calcium hexafluorotitanate (CaTiF6), (001) film, about 8 Å thick, with Br for the outermost F; TASK; electron affinity 4.6 eV
NaCdPS4 (I-4), (100) facet, 12.8 Å film; DFT-LDA; electron affinity 3.5 eV
wurtzite-derived Mg2SbN3 (Cmc21), (100) surface, 15.4 Å film; DFT (r2SCAN); electron affinity 3.1 eV
InSbTe4 (C2/m), (010) facet, 4.3 Å film; DFT (PBEsol); electron affinity 4.1 eV
2H-aluminum phosphide, (11-20) facet, 3.9 Å film; DFT (PBEsol); electron affinity 3.8 eV
Mg2PbS3, (11-20) film, about 8 Å thick (on the ordered crystal's own axes), with Zn for the outermost Pb; hybrid DFT (HSE06); electron affinity 4.1 eV
In4AlPSb4 (Imm2), (010) facet, 11.2 Å film; hybrid DFT (HSE06); electron affinity 3.9 eV
CdHg2STe2 (Imm2), (100) facet, 4.5 Å film; DFT (PBEsol); electron affinity 4.1 eV